DFT results

Task: estimate the GGA-PBEsol result for Ag2ZnSiS4 [Pmn21].
Answer: average high-frequency dielectric constant 6.811 and mean long-wavelength refractive index 2.610

Q: What does r2SCAN meta-GGA give for Zn3TeS2 [#24] (+3% isotropic strain within the (001) plane) (remark: doubtful)?
A: The average high-frequency dielectric constant is 8.480 and the mean long-wavelength refractive index is 2.912.

Task: estimate the r2SCAN meta-GGA result for InCd2NaBr6 [#146].
Answer: average high-frequency dielectric constant 4.129 and mean long-wavelength refractive index 2.032

Q: What does AK13 give for CsLi2F3 [I4/mmm]?
A: The average high-frequency dielectric constant is 2.124, the mean long-wavelength refractive index is 1.458 and the birefringence Δn (n_e − n_o) is -0.007.

Q: What does DFT-LDA give for KCdSbCl6 [P312]?
A: The average high-frequency dielectric constant is 3.345, the mean long-wavelength refractive index is 1.829 and the birefringence Δn (n_e − n_o) is -0.191.

Task: estimate the GGA-PBEsol result for MgCdZn2Te3S [Cm] (remark: doubtful).
Answer: average high-frequency dielectric constant 7.652 and mean long-wavelength refractive index 2.766

Q: What does r²SCAN+D3(BJ)-ATM give for Sc7YSr4O16 [#6] (pressure: 4 GPa)?
A: The average high-frequency dielectric constant is 4.162 and the mean long-wavelength refractive index is 2.040.

Task: estimate the GGA-PBEsol result for Rb4Pd2SeS3 [Cm].
Answer: average high-frequency dielectric constant 5.910 and mean long-wavelength refractive index 2.431